Crystal	Space group	Functional	Result
rhombohedral lanthanum molybdenum oxide La$_6$MoO$_{12}$	R-3, rhombohedral	r2SCAN meta-GGA	magnetic moment per atom 0.00 μB/atom
tetragonal ordered Sr$_{0.8}$Ca$_{0.2}$O	I4/m, tetragonal	r2SCAN meta-GGA	shear modulus 63 GPa; elastic modulus (E) 155 GPa